Simulation summary

Q: What does rev-vdW-DF2 give for Pt interstitial inside the layer of free-standing monolayer 2H-MoTe₂ (remark: such values missed their lab check)?
A: The acceptor ionization energy (0/-) is 0.99 eV, the trap depth Ec − Et (0/-) is 0.12 eV, the vacuum-aligned ε(0/-1) is -4.09 eV, the trap level Et − Ev (-/2-) is 1.63 eV, the trap depth Ec − Et (-/2-) is -0.52 eV and the vacuum-aligned ε(-1/-2) is -3.45 eV.

Q: What does r²SCAN with HSE06 band edges give for Se on O's site in WO3 in P21/c (on the 4e site with 2 W neighbours at a mean 1.97 Å) (remark: a lower state may be missing; not converged with the cell's size; the host's gap is unsure)?
A: The trap level Et − Ev (2+/0) is 2.40 eV and the trap depth Ec − Et (2+/0) is 0.71 eV.

Task: estimate the DD-RSH-CAM result for Te on Se's site in Zn4SeS3 in P-43m (an ordered alloy) (remark: a charge may not be stable).
Answer: trap level Et − Ev (2+/0) 0.15 eV and trap depth Ec − Et (2+/0) 3.55 eV

Q: What does HSE06 give for Tc on Zr's site in monoclinic ZrO2 in P21/c (net spin 2 μB at charge -1 and 1 μB at charge -2) (remark: the spin is unsure)?
A: The trap level Et − Ev (-/2-) is 4.77 eV and the trap depth Ec − Et (-/2-) is 0.52 eV.